DFT results

When a Ga atom (bonded to 5 O; to 4 O without the defect; 2.95 Å from the defect) at interstitial H (charge -1; as a hydroxyl; nearest metals Ga at 2.4 Å, In at 2.6 Å, In at 2.7 Å, Ga at 2.7 Å and Ga at 2.9 Å) in low-density a-InGaZnO$_4$ model with ρ = 5.53 g·cm⁻³ is calculated with r2SCAN meta-GGA (remark: such values missed their lab check; a learned potential made the glass; metals trap two of the electrons, and in HSE06 such forms are almost never as stable as charge +1), the ⁷¹Ga quadrupolar coupling constant C_Q is -19.5 MHz and the quadrupole asymmetry parameter η is 0.76.